Computed values

- CaBi2S4 (R-3m): rVV10 lowest optical phonon at the zone centre (negative if imaginary) 30.89 cm⁻¹
- orthorhombic SrZn3 (Pmmn, No. 59): GGA-PBEsol lowest optical phonon at the zone centre (negative if imaginary) 77.91 cm⁻¹
- tetragonal Ta2Mo (P4/nmm, No. 129): EAM (force field) lowest optical phonon at the zone centre (negative if imaginary) 75.12 cm⁻¹
- Pd3AsSe (C2/m): r²SCAN lowest optical phonon at the zone centre (negative if imaginary) 42.02 cm⁻¹
- La6Ag2Zn (P-3m1): GGA-PBEsol lowest optical phonon at the zone centre (negative if imaginary) 33.69 cm⁻¹
- orthorhombic RbCa2Cl5 (Immm, No. 71): PET-OMAD-S+D3(BJ) (machine-learned potential) lowest optical phonon at the zone centre (negative if imaginary) 54.04 cm⁻¹
- Hf3Ti3Ge2Si (P-62m): PET-OMat-S (machine-learned potential) lowest optical phonon at the zone centre (negative if imaginary) 104.5 cm⁻¹
- hexagonal Sc3RhNi2Sn3 (P-62m, No. 189): PET-OMat-S (machine-learned potential) lowest optical phonon at the zone centre (negative if imaginary) 93.19 cm⁻¹
- orthorhombic NiTi2O5 (Cmcm, No. 63): SevenNet-l3i5 (machine-learned potential) lowest optical phonon at the zone centre (negative if imaginary) 92.38 cm⁻¹
- trigonal Mg2Sc3Pd4 (P-3m1, No. 164): GGA-PBEsol lowest optical phonon at the zone centre (negative if imaginary) 58.14 cm⁻¹
- monoclinic Hf2SSe3 (P2/m, No. 10): PET-OMat-S+D3(BJ) (machine-learned potential) lowest optical phonon at the zone centre (negative if imaginary) 41.40 cm⁻¹
- monoclinic Ca2RhGeSn (C2/m, No. 12): PET-MAD-S 1.6 (machine-learned potential) lowest optical phonon at the zone centre (negative if imaginary) 63.33 cm⁻¹
- tetragonal CaSc4Ni5 (P4/mmm, No. 123): GGA-PBEsol lowest optical phonon at the zone centre (negative if imaginary) 52.62 cm⁻¹
- trigonal Sn3S5Se (P31m, No. 157): SevenNet-l3i5+D3(BJ) (machine-learned potential) lowest optical phonon at the zone centre (negative if imaginary) 60.10 cm⁻¹
- tetragonal Ir3RhIn4 (I4/mmm, No. 139): MACE-MPA-0 (machine-learned potential) lowest optical phonon at the zone centre (negative if imaginary) 83.55 cm⁻¹
- SrAg2GeSi (I4mm): PET-OMat-S (machine-learned potential) lowest optical phonon at the zone centre (negative if imaginary) 78.87 cm⁻¹